Simulation summary

optB88-vdW//rev-vdW-DF2 predicts that the reaction Al(N(CH3)2)I* → AlI* + N(CH3)2* on Al-terminated D023-ZrAl3(110) (remark: this method puts whole depositions too far uphill) has a surface reaction energy ΔE, each adsorbate in its own cell of 0.19 eV.
RPBE//rev-vdW-DF2 gives the CH3CH(CH3)NCHCH3* → CH3CH(CH3)NCCH3* + H* step on the (001) face of Al/Cu-terminated η2-CuAl, indexed with b < c < a (remark: not checked against measurements) a surface reaction energy ΔE, each adsorbate in its own cell of -0.07 eV.
RPBE//rev-vdW-DF2 gives the loss of one H atom from adsorbed CH3CH2I to the Rh(111) surface, leaving CH3CHI* and H*, at a CH2CHCH2 precoverage of 3.0 per nm² (surface cell area 1.01 nm²) (remark: not checked against measurements; the layer rearranges into a higher form than its reference, and a lower one may exist; an adsorbed state may be short-lived) a surface reaction energy ΔE, each adsorbate in its own cell of 1.15 eV.
RPBE//r2SCAN+rVV10 gives the reaction O-H* + O-Ta(NtBu)(NEt2)2* → (O)2Ta(NtBu)(NEt2)* + HNEt2 (later ligand exchange; following O-H* + Ta(NtBu)(NEt2)3 → O-Ta(NtBu)(NEt2)2* + HNEt2; the grafted Ta is bonded to two O and one OH of the surface) on monoclinic HfO2(001) bearing 7.6 bridging OH per nm² (hydroxylated) (1.06 nm² supercell) (remark: not checked against measurements) a reaction energy to the separated products of -0.67 eV, a reaction energy to the infinitely separated products, at the most favorable site found of -0.87 eV, a ΔE to the adsorbed products (before desorption) of -0.60 eV and a volatile by-product desorption energy of -0.07 eV.
rev-vdW-DF2 gives the elementary step Si3H8* → SiH3SiH2SiH2* + H* on CoSi(100) (Co/Si termination, PF3 precoverage 4.3 nm⁻²) (surface cell area 1.17 nm²) (remark: not checked against measurements; an adsorbed state may be short-lived) a surface reaction energy ΔE, each adsorbate in its own cell of 0.01 eV.
rev-vdW-DF2//r2SCAN+rVV10 gives the etch step (*Ge)3GeF + Cl2(g) → (*Ge)2GeClF + *GeCl (Cl2 breaking the Ge-Ge back bond) on (111) surface of germanium with one F atop every top-layer Ge atom (1.25 nm² surface cell) (remark: not checked against measurements) an energy change of reaction from isolated reactants to product, best site found of -0.44 eV.
optB88-vdW//rev-vdW-DF2 gives the NbSi2(10-12) surface reaction SiHCl3* → SiHCl2* + Cl* (Si-terminated slab, 13.7 at./nm² of preadsorbed Si) (surface cell area 1.53 nm²) (remark: not checked against measurements; the surface itself rearranges; the layer has a lower arrangement that the search missed) a surface reaction energy ΔE, each adsorbate in its own cell of -1.16 eV.
optB88-vdW//rev-vdW-DF2 predicts that dissociation of adsorbed cyclo[C(CH3)(SiI2)CHCHCHCH] into adsorbed MeCp and adsorbed SiI2 on Si-terminated HfSi(210), with axes b < c < a (remark: not checked against measurements) has a surface reaction energy ΔE, each adsorbate in its own cell of -0.62 eV.
r2SCAN+rVV10 predicts that the reaction Si-F + H2S → Si-SH + HF of one molecule with one Si-F bond in amorphous silicon oxyfluoride (SiOF) whose F atomic fraction is 7% (represented by Si36F8O68) (one bond (1.58 Å) selected as representative, nearest neighbors of the attacked Si: F 1.58 Å, O 1.60 Å, O 1.60 Å, O 1.62 Å, leaving F bonded to 1 Si) (remark: this method missed its lab check on reaction energies; the glass is a bond-switching model) has a reaction energy ΔE (from the isolated molecule and bare glass, byproduct released as gas, negative if favorable) of 1.02 eV.
HSE06-D3(BJ)//r2SCAN+rVV10 predicts that the etch step (*O)3SiF + SF4(g) → (*O)2SiF2 + *OSF3 (SF4 breaking the Si-O back bond) on OH-terminated SiO2(101) (α-cristobalite, single silanols, 4.9 OH nm⁻²) (1.63 nm² surface cell) (remark: not checked against measurements) has a net energy change from non-interacting reactants to product at the preferred site among those tested of 0.27 eV.
r2SCAN+rVV10//rev-vdW-DF2 gives I abstraction from adsorbed SiI2OC(CH3)(CHC(CH3)(O)) to give adsorbed SiIOC(CH3)(CHC(CH3)(O)) and adsorbed I on the Ni/Si-terminated NiSi(010) surface (axes b < a < c) (remark: not checked against measurements) a surface reaction energy ΔE, each adsorbate in its own cell of -0.96 eV.
rev-vdW-DF2//r2SCAN+rVV10 gives the etch step H(g) → H (on the site's neighbour Si), with the surface's Si-Si parted (the first reaction of H• near the Si-Si back bond of (*Ge)(*GeF)(*Si)SiF) on Si0.5Ge0.5(100)-(2×1), with one F on each dimer atom (near the site: one Si that starts bonded to Si at 2.35, Si at 2.36, Si at 2.37 and Ge at 2.40 Å, 1.22 nm² cell) (remark: not checked against measurements; one random arrangement of the alloy) a reaction energy from separated reactants to product of -1.13 eV.
rev-vdW-DF2 on r2SCAN+rVV10 geometries gives the reaction In-O + H2 → In-H + H-O of one molecule with one In-O bond in a-In2O3 (lowest located in a site search for this bond type) (remark: the same calculation in r2SCAN+rVV10 missed its lab check on reaction energies; a learned potential made the glass; the search is unsure in glasses with a metal; reducing the cations instead may be far more favourable; the attacked bond doesn't fully break) a reaction energy relative to the gas-phase molecule and the pristine glass (negative = exothermic) of -0.34 eV.
r2SCAN+rVV10//rev-vdW-DF2 gives SiHOC(CF3)(CHC(CF3)(O))(a) → SiOC(CF3)(CHC(CF3)(O))(a) + H(a) on iridium(100) (remark: not checked against measurements) a surface reaction energy ΔE, each adsorbate in its own cell of -0.32 eV.
HSE06-D3(BJ)//r2SCAN+rVV10 predicts that the ligand transfer F* + SiCl3(CH3) → Cl* + SiFCl2(CH3), which hands Cl to a top Li atom (originally bonded to 5 F) on LiF(100) (1.18 nm² cell) (remark: not checked against measurements; the product has a lower form) has a reaction energy from the separated reactants to the separated products of 1.36 eV and a ΔE_des of the gaseous product of 1.11 eV.
optB88-vdW//rev-vdW-DF2 gives the elementary step Ta(CH3)2(NH2)Cl2(ad) → Ta(CH3)2Cl2(ad) + NH2(ad) on ε-TaN(10-11) terminated by N atoms (remark: this method puts whole depositions too far uphill; a bond is so stretched that an adsorbate may be little more than its pieces) a surface reaction energy ΔE, each adsorbate in its own cell of -0.73 eV.
r2SCAN+rVV10//rev-vdW-DF2 gives the reaction Hf(N(CH3)2)3(NH3)(Cp)* → Hf(N(CH3)2)3(NH2)(Cp)* + H* on Hf/N-terminated HfN(100) (remark: this method puts whole depositions too far uphill) a surface reaction energy ΔE, each adsorbate in its own cell of -1.99 eV.
r2SCAN+rVV10 gives the reaction Ge-Ge + H2O → Ge-OH + H-Ge of one molecule with one Ge-Ge bond in a-GeSe (one typical bond, r = 2.47 Å, attacked Ge with CN_Se = 2 and CN_Ge = 2, leaving Ge with CN_Se = 2 and CN_Ge = 2, leaving-atom angles to the bond 91°/102°/151°) (remark: this method missed its lab check on reaction energies; a learned potential made the glass) a reaction energy relative to the gas-phase molecule and the pristine glass (negative = exothermic) of 1.25 eV.
r2SCAN+rVV10//rev-vdW-DF2 gives the reaction Ru(Me-amd)(CO)2* → Ru(Me-amd)(CO)* + CO* on Al/Ru-terminated RuAl(110) (Me-amd: N,N'-dimethylacetamidinate) (remark: this method puts whole depositions too far uphill; the slab's lower magnetic state isn't used) a surface reaction energy ΔE, each adsorbate in its own cell of -0.16 eV.
RPBE//rev-vdW-DF2 gives the reaction Al(acac)(CH3)2* → Al(acac)(CH3)* + CH3* on Mo(111) (acac: acetylacetonate) (remark: this method puts whole depositions too far uphill) a surface reaction energy ΔE, each adsorbate in its own cell of -0.29 eV.
r2SCAN+rVV10//rev-vdW-DF2 predicts that the dissociation step H2(a) → 2 H(a) over Ru(0001) with an adlayer of 5.9 CO per nm² (surface cell area 1.02 nm²) (remark: not checked against measurements) has a surface reaction energy ΔE, each adsorbate in its own cell of -0.72 eV.
optB88-vdW//rev-vdW-DF2 gives the reaction SiBrI2* → SiI2* + Br* on Si-terminated ZrSi2(021) (axes c < a < b) (remark: not checked against measurements) a surface reaction energy ΔE, each adsorbate in its own cell of -0.77 eV.
rev-vdW-DF2//r2SCAN+rVV10 predicts that the etch step (*Br)(*P)GaBr2 → the surface without it + GaBr3(g) (GaBr3 leaving; once the site has reacted with 3 Br2) on clean GaP(110) slab (1.25 nm² surface cell) (remark: not checked against measurements) has a reaction energy including product desorption of 0.92 eV.
rev-vdW-DF2//r2SCAN+rVV10 gives the reaction AlCl3(g) → AlCl2* + Cl* (dissociative adsorption) at the two atoms of one dimer (bare Si and bare Si) on 3C-SiC(001)-2×1 with the rest of the surface covered by H (1.52 nm² surface cell) (remark: not checked against measurements) a reaction energy relative to the separated reactants of -2.65 eV.